DFT results

## ZrSiS (P4/nmm), (100) surface, 8.8 Å film
GGA-PBE results
work function: 4.48 eV